DFT results

KGdPo<sub>2</sub> [R-3m, rhombohedral]
functional: r2SCAN+rVV10
E(VB) − E(VB−1) in the spin channel of the valence-band maximum: 0.01 eV

C<sub>14</sub>H<sub>12</sub>CuN<sub>8</sub>S<sub>2</sub> [C2/c, monoclinic]
functional: r2SCAN+rVV10
E(VB) − E(VB−1) in the spin channel of the valence-band maximum: 0.08 eV